When amorphous Co50Ta50 (melt-quenched, begun with parallel moments) is calculated with PBEsol (remark: a learned potential made the glass), the shortest distance from Co to the nearest Co is 2.21 Å, the shortest distance from Co to the nearest Ta is 2.22 Å and the shortest distance from Ta to the nearest Ta is 2.61 Å.